DFT results

O interstitial near the interface of SiO$_2$ on the (0001) and (000-1) faces of 4H-SiC, model 3 (interface 1, SiO$_2$ against the Si face ((0001)) of 4H-SiC, 5.6 Å into the 4H-SiC, bonded to 1 C and 2 Si when charged +2, to 4 Si when charged -2) was studied in DFT-r2SCAN (remark: one site in one model; shallow levels aren't counted; its depth differs with its charge), where its equilibrium charge state for E$_F$ = E$_{VBM}$ of 4H-SiC equals 1 e and its stable charge state for E$_F$ at the 4H-SiC conduction band minimum equals -2 e.